DFT results

Calculations on ZnSiN2 (space group P3m1) (+3.6% biaxial strain in the (0001) plane) with DFT (LDA) (remark: without LO-TO splitting) yield a highest Γ-point phonon frequency of 980 cm-1. With PET-OMAD-S (machine-learned potential), we obtain for AgO (space group P42/mmc) (remark: without LO-TO splitting) a highest Γ-point phonon frequency of 484 cm-1.